Computed values

compound; case; functional; remark; 300 K thermal resistivity rise due to defects [m K/kW]
beta-N4Si3; Si-site B (B_{Si}), uncharged, 1 unpaired spin per defect, 1×10^20 defects per cm³, mean over directions; r2SCAN + T-matrix and Boltzmann transport; "this method missed its lab check; leaves out scattering by the defect's spin or reorientation; this method makes the pure crystal's conductivity far too high"; 1.8